DFT results

PET-OMAD-S (machine-learned potential) run on BeCsBr2Cl (Cmc2_1, #36) finished: highest zone-centre vibration of the computed cell = 555.1 cm⁻¹, energy of mixing from CsBeCl3 and CsBeBr3 in the Cmc21 structure = 0.070 meV/atom